DFT results

compound & space group & system & functional & remark & workfunction [eV] \\
\hline
SrPt2Zn4 & P42/mnm & (100) surface, 11.5 Å film & hybrid DFT (HSE06) & - & 3.89 \\
CaNi2Cu4 & I4/mmm & (101) surface, 3.8 Å film & HISS & - & 4.69 \\
ZnAl3 & P4/mmm & (110) surface, 4.0 Å film & r2SCAN+D3(BJ)-ATM & - & 4.40 \\
Mo2SeTe3 & Pm & 2D form, 1 monolayer & SG4 & doubtful & 4.33 \\